DFT results

an As dangling bond (backed by one As, one Ga and one In) near the interface of Al2O3 on As-terminated In0.5Ga0.5As(001), 1.4 Å into the In0.5Ga0.5As from interface 2, the lower As-terminated (001) face of In0.5Ga0.5As against Al2O3, total charge 0, reaction: among the atoms of As• + H2S, a step that forms As-S
functional: LC-ωPBE
remark: one path at one site in one model; the start was held apart, and is no minimum; not checked against measurements
reaction energy ΔE_r (E_FS − E_IS): -0.18 eV

As dangling bond backed by two Ga and one As, near the Al2O3/As-terminated GaAs(001) interface, 1.6 Å into the GaAs from interface 2, the lower As-terminated (001) face of GaAs against Al2O3, total charge 0, reaction: As• + NH3 → As-NH2 + H
functional: r2SCAN
remark: one path at one site in one model; the released atom ends up bonded, not free; an end point may not be fully relaxed; the bonds that change differ from those named; the path dips below its start; the reactants have a lower arrangement; not checked against measurements
reaction energy ΔE_r (E_FS − E_IS): -0.59 eV

a regular Si-O bond near the interface of SiO2 on the polar faces of 4H-SiC (model 3), 0.2 Å into the amorphous SiO2 from interface 1, the Si face, (0001), of 4H-SiC against SiO2, total charge 0, reaction: Si-O + H2O → Si-OH + H-O
functional: HSE06
remark: one path at one site in one model; an end point may not be fully relaxed; not checked against measurements
reaction energy ΔE_r (E_FS − E_IS): -0.23 eV

silicon dangling bond backed by two Si and one Ge near the interface of HfO2/SiO2 on Si0.75Ge0.25(001) biaxially strained to Si, 0.4 Å into the Si0.75Ge0.25 from interface 1, the upper (001) face of Si0.75Ge0.25 against SiO2, total charge 0, reaction: Si-H + H2O → Si-OH + H2
functional: RPBE
remark: one path at one site in one model; the products have a lower arrangement; not checked against measurements
reaction energy ΔE_r (E_FS − E_IS): 1.45 eV

a Ge dangling bond (backed by two Ge and one O) near the interface of HfO2 on Ge(001), 0.4 Å into the Ge from interface 2, the lower (001) face of Ge against HfO2, total charge 0, reaction: Ge-H → bare Ge + H in a nearby bond
functional: HSE06
remark: one path at one site in one model; not checked against measurements
reaction energy ΔE_r (E_FS − E_IS): 1.22 eV

regular Ga-O bond near the interface of Al2O3-covered GaN(0001), 0.1 Å into the amorphous Al2O3 from interface 1, the Ga face, (0001), of GaN against Al2O3, total charge 0, reaction: among the atoms of Ga-O + HF, a step that breaks Ga-O, Al-F, O-H and Al-F and forms Ga-F, O-H, O-Al and O-Al
functional: RPBE
remark: one path at one site in one model; not checked against measurements
reaction energy ΔE_r (E_FS − E_IS): 1.43 eV

a Ga dangling bond (backed by three N) near the interface of SiO2 on the polar faces of Al0.25Ga0.75N, 0.6 Å into the Al0.25Ga0.75N from interface 1, the metal face, (0001), of Al0.25Ga0.75N against SiO2, total charge 0, reaction: among the atoms of Ga-H + H′2, a step that breaks Ga-H and H-H and forms Ga-O and H-H
functional: HISS
remark: one path at one site in one model; the H2 is bound to the site; the products have a lower arrangement; not checked against measurements
reaction energy ΔE_r (E_FS − E_IS): 0.61 eV

SiO2 on biaxially strained Si0.5Ge0.5(001) (in-plane lattice constant of Si), Si dangling bond (backed by two Si and one Ge, a centre of the Pb family) near the interface, 0.9 Å into the Si0.5Ge0.5 from interface 1, total charge 0, reaction: Si• + HF → Si-F + H
functional: r2SCAN
remark: one path at one site in one model; the released atom ends up bonded, not free; an end point may not be fully relaxed; the path dips below its end; not checked against measurements
reaction energy ΔE_r (E_FS − E_IS): -0.08 eV